When Ba3PtN [Cmcm] is calculated with DFT (r2SCAN), the ΔEf is -0.55 eV atom⁻¹. We ran DFT (r2SCAN) on Ba6Sr20MgO26 [Cm] and found that its V/N is 18.4 Å³ per atom. When a Ni2Sn5(001) slab [I4/mmm] is calculated with the study of adsorption in HSE06 (starting from r2SCAN's structures), the H adsorption energy (HSE06) is 0.50 eV. When RbHf3TiN5 [P3m1] is calculated with DFT (r2SCAN), the V/N is 12.9 Å³ per atom. We ran OFR2 on Ir2TiAl [I4/mmm] and found that its ΔEf is -1.01 eV atom⁻¹. When Hf6W3Mo2Re6Zn [C2] is calculated with DFT (r2SCAN), the shear modulus is 86 GPa and the modulus of elasticity is 230 GPa. When Na2Co5O10 [P-1] is calculated with r2SCAN+U+rVV10, the total magnetic moment per atom is 0.00 Bohr magnetons per atom. When BiZn23GaCr7N32 [Cm] is calculated with DFT (r2SCAN), the density is 5.85 g/cm³ and the cohesive energy per atom is 3.60 eV atom⁻¹. We ran DFT (r2SCAN) on La4O4TeSe [P-3m1] and found that its bulk elastic modulus is 91 GPa. We ran r2SCAN+U on CrMoO4 [P-42_1m] and found that its calculated smallest valence-to-conduction band separation at the same k-point is 1.21 eV. We ran r2SCAN+rVV10 on Bi2In4S9 [P2_1/m] and found that its density is 5.50 g/cm³, its energy above the convex hull of competing phases is 4 meV per atom and its cohesive energy per atom is 3.56 eV atom⁻¹. When GeS2 (germanium disulphide) [P4_2/nmc] is calculated with hybrid DFT (HSE06), the calculated smallest valence-to-conduction band separation at the same k-point is 2.44 eV. When ordered Ba0.5Sr1.5InO3Cl [P-42_1m] is calculated with r2SCAN+rVV10, the shear modulus is 41 GPa and the modulus of elasticity is 106 GPa. When ScVO3 [R-3] is calculated with hybrid DFT (HSE06), the calculated bandgap is 2.97 eV. We ran r2SCAN with spin-orbit coupling on Cs2InRhTe2Se2 [R-3m] (temperature: 300, doping: 20) and found that its inertial (conductivity) effective mass at 300 K with 10²⁰ electrons/cm³ is 0.71 m_0, its peak thermoelectric power factor (PF) for electrons at 300 K with a constant relaxation time of 10 fs is 12.5 μW/(cm K²), its maximum n-type power factor along the best axis at 300 K (τ = 10 fs) is 18.6 μW/(cm K²), its transport effective mass of holes for p = 10²⁰ cm⁻³ at 300 K is 1.28 m_0, its p-type PF_max (300 K, τ = 10 fs) is 2.9 μW/(cm K²) and its peak thermoelectric power factor (PF) for holes along the most favourable axis at 300 K with a constant relaxation time of 10 fs is 4.3 μW/(cm K²). We ran DFT (r2SCAN) on Au5Zn [C2/m] and found that its ΔEf is -0.08 eV atom⁻¹.